According to r²SCAN+rVV10, a shorted capacitor of polar (Pca21) Hf0.5Zr0.5O2 (001) on Ti-ended TiN(111) and under RuAl(110) (8 cation planes thick, ordered alloy, rock-salt TiN and CsCl-type RuAl strained to fit the film, abrupt single-domain model, polarization counted from cubic fluorite, polarized toward the top interface, at the interface that the polarization points away from) (remark: not checked against measurements) has a Hf(film)–Ti(electrode) contacts per unit interface area of 13.9 per nm², a shortest distance from a film hafnium atom to an electrode titanium atom of 2.96 angstrom and an avg. contact length, film Hf to electrode Ti of 3.48 angstrom.